{"formula": "gaseous Si(NHtBu)2", "case": "name: bis(tert-butylamido)silicon", "xc": "ωB97M-V//ωB97X-D3(BJ)", "positive-ion energy change on relaxing from the neutral's geometry [eV]": -0.64}
{"formula": "dissociation of CH2CH* into CH2C* and H* on the Si-terminated TiSi(210) surface (lattice parameters b < c < a)", "xc": "rev-vdW-DF2", "remark": "not checked against measurements", "energy of reaction with all species adsorbed separately [eV]": 0.30}